Simulation summary

| compound | space group | system | functional | remark | lowest ω_opt(Γ) (< 0 if imaginary) [1/cm] |
|---|---|---|---|---|---|
| GaCl | Cmcm | +0.8% uniaxial strain along [001] | r2SCAN+D3(BJ) | doubtful: it relaxed to a cell whose proportions differ from the given one's by over 8% | 61.02 |